* amorphous InGaZnO4, O atom (bonded to 2 In, 1 Ga and 1 Zn; 3.45 Å from the defect) at an O vacancy (charge 0; the missing O was bonded to 1 In and 3 Zn; nearest metals In at 1.6 Å, Zn at 1.8 Å, Zn at 2.2 Å, Zn at 2.6 Å and In at 3.2 Å): LAK on r2SCAN geometries (remark: such values missed their lab check; a learned potential made the glass) electric quadrupole coupling constant C_Q of the O-17 nucleus -2.17 MHz